First-principles data

formula & symmetry & system & theory & result \\
\hline
tetragonal La₄Os & I4₁/amd, tetragonal & (112)-oriented surface & LDA & surface energy per unit area 0.83 J/m² \\
tetragonal Li₆Ag₄Cd₂In₇AsS₂₀ & I4̄, tetragonal & - & r²SCAN+rVV10 & magnetic moment 0.00 μ_B/atom \\
monoclinic Ta₃₅MoN₁₈ & Cm, monoclinic & (110)-oriented surface & r²SCAN & surface energy per unit area 2.96 J/m² \\
rhombohedral LuTa₄Re₃Os₂ & R3̄m, rhombohedral & - & r²SCAN & volume 16.5 Å³ per atom \\
rhombohedral PbRh₄O₈ & R3̄m, rhombohedral & (0001)-oriented surface & RPBE & oxygen adsorption energy calculated with the RPBE functional 2.99 eV; chlorine adsorption energy calculated with the RPBE functional -0.26 eV; oxygen adsorption energy minus chlorine adsorption energy calculated with the RPBE functional 3.25 eV \\
orthorhombic Ti₃VO₈ & C222, orthorhombic & - & r²SCAN+U & theoretical smallest direct band-gap energy E_g,dir 1.33 eV \\
Mg4Zn3O7 & P63 & interstitial H & r²SCAN, against HSE06's band edges & donor transition level below the conduction band minimum 0.25 eV; distance of the deepest charge transition level from the closer band edge 0.25 eV; acceptor ionization energy 3.75 eV; ΔE_form(H_i, q = +1, E_F = E_VBM) for a H₂ gas reservoir -1.29 eV \\
orthorhombic BiRhO₃ & Cmcm, orthorhombic & - & r²SCAN & magnetic moment 0.00 μ_B/atom \\
orthorhombic IrSbS & Pca2₁, orthorhombic & - & the study of doping limits (r²SCAN+rVV10, against HSE06's band edges) & p-type pinning energy relative to the VBM -0.43 eV; n-type dopability limit below the conduction-band minimum (CBM) -0.72 eV; larger of the doping-limit offsets E_C − E_lim(n) and E_lim(p) − E_V -0.43 eV \\
monoclinic Ir₃Pd₁₃Sb₁₆ & P2/m, monoclinic & - & r²SCAN & volume 20.4 Å³ per atom \\
monoclinic Bi(TeO₃)I & P2₁/c, monoclinic & - & HSE & theoretical band-gap energy 3.32 eV \\
triclinic Cs₇SiAs₇SeS₁₄ & P1, triclinic & - & HSE & theoretical smallest direct band-gap energy E_g,dir 2.75 eV \\
triclinic BeAl₄B₂O₁₀ & P1̄, triclinic & - & HSE & theoretical smallest direct band-gap energy E_g,dir 8.04 eV \\
orthorhombic TiAl₁₂ & Cmmm, orthorhombic & (1131)-oriented surface & RPBE & nitrogen adsorption energy calculated with the RPBE functional -1.20 eV \\
orthorhombic YInSe₃ & Cmc2₁, orthorhombic & - & r²SCAN+rVV10 & theoretical band-gap energy 1.76 eV \\
BaRu2As2 & P4/nmm & - & r²SCAN & magnetic moment 0.00 μ_B/atom \\